Calculated properties

Mg4Pt5Al (space group P4/mmm), neutral Pt_{Mg} defect (site 1 of 2), 40-atom simulation cell, with respect to the elemental phases by DFT (PBEsol) => E_form 1.46 eV
CaAgBi (space group P63mc), (10-10) surface, 16.7 Å film by DFT-LDA (remark: doubtful: it includes the strain energy of another functional's geometry) => surface formation energy 0.98 J/m^2
HfTa2Nb2C5 (space group C2/m), Si substituting for C (next to 1 Hf, 2 Nb and 3 Ta), 1 in 15 by DFT (PBEsol) => D(E) averaged from about 0.4 eV below to about 0.4 eV above E_F 0.327 states/eV per atom
(010)-oriented AgInHfS3 surface (space group Cmcm), 22.5-Å-thick slab by DFT (PBEsol) => mean NN distance 2.497 Å, vertical distance between the film's topmost and bottommost nuclei 20.49 Å, smallest interatomic separation 2.356 Å
nickel(II) orthosilicate spinel, Na_{Ni} defect, on 1 of 16 sublattice sites by r2SCAN meta-GGA => substitution energy -0.14 eV
Zr2MnPt9 (space group P4/mmm), neutral V_{Pt} defect (site 3 of 4), 24-atom simulation cell, with respect to the elemental phases by MACE-MPA-0 (machine-learned potential) => E_form 2.17 eV
(11-20)-oriented Pb2SeTe surface (space group R3m), 8.7-Å-thick slab by HSE06 hybrid DFT => surface formation energy 0.25 J/m^2
Ni4MnFe3 (space group I4/mmm) by HSE06 hybrid DFT => net magnetic moment μ 1.89 μB per atom